DFT results

## hexagonal La₂O₃(0001) hydroxylated to 10.0 OH groups/nm², Al atom (in AlClHO; bonded to O and Cl, and to 2 O of the surface) of the adsorbed product of the step O-AlMeCl* + H2O → O-AlCl(OH)* + CH4 (earlier: AlMe2Cl monomer binds at O-H and loses Me as CH4), at a coverage of 0.83/nm²
r²SCAN ΔSCF on r²SCAN+rVV10 geometries results
remark: not checked against measurements; one of several forms of this termination; the surface is metastable, as it has a lower form; the product may have lower forms; a little less sure, as it converged slowly
Al 2p3/2 binding energy shift relative to Al bonded to 2 C and Cl in gas-phase AlMe2Cl: -2.98 eV
final-state effect on the aluminum 2p3/2 binding-energy shift relative to aluminum bonded to 2 C and Cl in gas-phase dimethylaluminium chloride: -1.03 eV

## clean surface of Al₂O₃ in the amorphous phase, surface Al atom (bonded to 5 O; 2.4 Å below the adsorbate-free surface's top heavy atom) beside intact adsorbed acetic acid, at a coverage of 0.90/nm²
r²SCAN ΔSCF on r²SCAN+rVV10 geometries results
remark: one small patch, and a learned potential made the glass; at best metastable, as a reacted form is lower
Al 2p3/2 binding energy shift relative to the substrate peak: 0.18 eV
initial-state contribution to the substrate-referenced aluminum 2p3/2 binding-energy shift: 0.04 eV
Al 2p3/2 XPS shift due to final-state effects, measured from the substrate's own peak: 0.14 eV

## AlN(101̄0) with 1 ML of NH₂ on Al and 1 ML of H on N (1 ML = one per top-layer atom of that element), Al atom (in CH6AlN2; bonded to N and C, and to 2 N of the surface) of the adsorbed product of the step N-AlMe2* + N2H4 → N-AlMe(NHNH2)* + CH4 (earlier: AlMe3 monomer binds at N-H and loses Me as CH4), at a coverage of 1.08/nm²
r²SCAN ΔSCF on r²SCAN+rVV10 geometries results
remark: not checked against measurements; the product may have lower forms
Al 2p3/2 binding energy shift relative to Al bonded to 3 C in gas-phase trimethylaluminum: -2.04 eV
initial-state component of the Al 2p3/2 core-level shift (CLS) with respect to Al bonded to 3 C in the free AlMe3 molecule: -0.58 eV
final-state part of the Al 2p3/2 CLS vs. Al bonded to 3 C in gas-phase trimethylaluminum: -1.46 eV

## silanol-terminated α-quartz SiO₂(0001) slab (geminal SiOH: 9.7 nm⁻²), Al atom (in C2H6Al; bonded to 2 C, and to 2 O of the surface) of the adsorbed product of the step O-H* + AlMe3 → O-AlMe2* + CH4, at a coverage of 0.70/nm²
HSE06 ΔSCF on r²SCAN+rVV10 geometries results
remark: not checked against measurements; the product may have lower forms
Al 2p3/2 binding energy shift relative to Al bonded to 3 C in gas-phase trimethylaluminum: -0.62 eV

## pristine β-Ga₂O₃(010), Al atom (in AlCl2; bonded to 2 Cl, and to 2 O of the surface) of reacted AlCl3 (split into AlCl2 (on Ga and O) and Cl (on Ga)), at a coverage of 0.73/nm²
HSE06 ΔSCF on r²SCAN+rVV10 geometries results
remark: not checked against measurements; the surface is metastable, as it has a lower form; other products may be lower
aluminum 2p3/2 core-electron binding energy shift (ΔCEBE) from Al bonded to 3 Cl in gaseous AlCl₃: -1.82 eV

## hydroxylated anatase TiO₂(001) surface (4.7 terminal OH/nm²), Al atom (bonded to 3 Cl, and to O of the surface) of intact adsorbed AlCl3, at a coverage of 0.78/nm²
HSE06 ΔSCF on r²SCAN+rVV10 geometries results
remark: not checked against measurements; the real surface's full reconstruction is left out
aluminum 2p3/2 core-electron binding energy shift (ΔCEBE) from Al bonded to 3 Cl in gaseous AlCl₃: -2.43 eV

## clean Co(0001) surface, Al atom (in CH3Al; bonded to C, and to 3 Co of the surface) of reacted AlHMe2 (split into CH3Al (on Co), H (on Co) and CH3 (on Co)), at a coverage of 1.19/nm²
PBEsol ΔSCF on r²SCAN+rVV10 geometries results
remark: not checked against measurements; other products may be lower
core-level Al 2p3/2 binding-energy shift (relative to Al bonded to H and 2 C in gaseous AlHMe2, after adding the adsorbate-free surface's work function): -2.14 eV

## amorphous Si₂N₂O surface with NH₂, OH and NH densities of 1.7, 3.4 and 3.4 nm⁻², respectively, Al atom (bonded to 3 Cl, and to O of the surface) of intact adsorbed AlCl3, at a coverage of 0.85/nm²
PBEsol ΔSCF on r²SCAN+rVV10 geometries results
remark: not checked against measurements; one small patch, and a learned potential made the glass; the surface is metastable, as it has a lower form; a bond of the surface opens
aluminum 2p3/2 core-electron binding energy shift (ΔCEBE) from Al bonded to 3 Cl in gaseous AlCl₃: -3.61 eV

## clean Cu(111) surface, Al atom (bonded to 3 H and N, and to 3 Cu of the surface) of intact adsorbed AlH3(NMe3), at a coverage of 1.14/nm²
PBEsol ΔSCF on r²SCAN+rVV10 geometries results
remark: not checked against measurements; at best metastable, as a reacted form is lower
core-level Al 2p3/2 binding-energy shift (relative to Al bonded to 3 H and N in gaseous AlH3(NMe3), after adding the adsorbate-free surface's work function): -0.30 eV

## F-covered Si(100)-p(2×1) with all dimers doubly occupied (one F per dimer Si), Al atom (bonded to O and 2 C, and to F of the surface) of intact adsorbed AlMe2(OiPr), at a coverage of 0.85/nm²
r²SCAN ΔSCF on r²SCAN+rVV10 geometries results
remark: not checked against measurements; at best metastable, as a reacted form is lower
Al 2p3/2 XPS chemical shift with respect to Al bound to O and 2 C in gas-phase dimethylaluminium isopropoxide: 0.89 eV
initial-state part of the Al 2p3/2 shift (relative to Al bonded to O and 2 C in gaseous AlMe2(OiPr)): 2.15 eV
screening (final-state) part of the Al 2p3/2 binding-energy shift vs. Al bonded to O and 2 C in gas-phase dimethylaluminum isopropoxide: -1.26 eV